Calculated properties

- SiO2/Si(001), Si atom (bonded to 3 O at 1.61 to 1.62 Å and 1 Si at 2.32 Å; 1.4 Å from the defect's centre; 5.1 Å into the amorphous SiO2 from the interface) at an O vacancy (charge 0; 5.3 Å into the amorphous SiO2 from the interface) in a stack: PBEsol ΔSCF on HSE06 geometries (remark: atoms' shifts narrowly missed their lab check; one small model of the interface; the frozen core made Si's shifts 12% too large in test molecules) XPS binding-energy shift of Si 2p from the same atom's defect-free value -0.68 eV, Si 2p core-level shift in the initial-state approximation, with respect to the same atom in the absence of the defect -0.29 eV, ΔE_B^final(Si 2p), screening term only, vs. the same atom without the defect -0.39 eV